Computed values

## atomic P on the Si/Ti-terminated C54-TiSi2(131) surface, lattice labelled with a < b < c, θ = 1.4 P atoms nm⁻², preferred site
r²SCAN+rVV10 on rescaled rev-vdW-DF2 geometries results
remark: the same calculation in rev-vdW-DF2 missed its lab check on pure metals
binding energy of P to the surface with respect to gaseous PH$_{3}$ minus 3/2 H$_{2}$ (negative when exothermic): -1.75 eV